Q: What does r²SCAN give for Na3AgNiO3 in Cc?
A: The magnetic moment is 0.2 μB per atom.

Q: What does MACE-MPA-0 (machine-learned potential) give for Hf2CoNi3Si4 in C222 (-1% uniaxial strain along [100])?
A: The energy relative to the unstrained cell is 0.901 meV/atom and the uniaxial stress, positive in tension is -2.155 GPa.

Task: estimate the MACE-MPA-0 (machine-learned potential) result for Ni1 Pt1 Si4 Ti2 in Pm (-0.8% (001) biaxial strain).
Answer: volume 15 Å³ per atom

Q: What does GGA-PBE give for HfSiO4 in I41/amd (+2.25% shear strain between [100] and [001])?
A: The mean distance to the nearest neighbour is 1.718 Å, the shortest distance from Si to its first shell of neighbours is 1.633 Å and the longest distance from Si to its first shell of neighbours is 1.643 Å.

Q: What does GGA-PBEsol give for zinc blende GeC?
A: The shear modulus (Hill average) is 151.2 GPa, the Young's modulus (Hill average) is 357.1 GPa, the elastic constant C11 is 328.1 GPa, the elastic constant C12 is 115.6 GPa and the elastic constant C44 is 191.5 GPa.

Task: estimate the rSCAN result for MgAlCH in P4/mmm.
Answer: calculated band gap 0.0 eV

Task: estimate the HSE06@PBE result for HfO2 in P42/nmc (-3% biaxial strain in the (001) plane, other dimensions held).
Answer: calculated band gap 6.3 eV
In experiments on unstrained HfO2 (monoclinic, P21/c), the band gap is 5.8 eV.

Task: estimate the GGA-PBEsol result for Ge2 N4 Si1 in Cc (+3% (100) biaxial strain).
Answer: electron effective mass 0.27 electron masses

Task: estimate the PW91 result for Cd2 Se3 Zn1 in I-4m2.
Answer: bulk modulus 51 GPa

Q: What does SevenNet-l3i5 (machine-learned potential) give for Al8 Cu2 Ir1 Ni5 in Cmmm (-1% (001) biaxial strain)?
A: The energy relative to the unstrained cell is 1.805 meV/atom and the mean in-plane stress, positive in tension is -2.384 GPa.

Task: estimate the PET-OMat-S (machine-learned potential) result for Ir1 Ni1 Pt2 Si4 in Pm (-1.5% (100) biaxial strain).
Answer: energy relative to the unstrained cell 6.130 meV/atom and mean in-plane stress, positive in tension -4.706 GPa

Task: estimate the r²SCAN result for Al6 Cu2 Ir1 in P2/m.
Answer: density 5.432 g/cm³, mean distance to the nearest neighbour 2.500 Å, lattice constant a 5.067 Å, lattice constant b 4.230 Å, lattice constant c 6.889 Å and β of the conventional cell 94.95 °

Q: What does PBE0@PBE give for Ag1 Li1 Nb1 O6 Ta1 in R3?
A: The calculated band gap is 5.0 eV.

Q: What does revPBE give for MoWRu4Co2 in P-6m2 (+2% biaxial strain in the (0001) plane, other dimensions held)?
A: The density of states within about 0.2 eV of the Fermi level is 1.178 states/eV per atom, the spin polarisation near the Fermi level is -3.80 % and the largest spin moment on one atom is 1.517 μB.

Q: What does r2SCAN+D3(BJ) give for YNbSe2Te2 in P-6m2 (at 2 GPa)?
A: The calculated band gap is 0.0 eV.

Task: estimate the PET-OMAD-S (machine-learned potential) result for N8 Nb2 Ti3 W3 in P3m1 (+2% (0001) biaxial strain).
Answer: energy relative to the unstrained cell 14.18 meV/atom and mean in-plane stress, positive in tension 11.03 GPa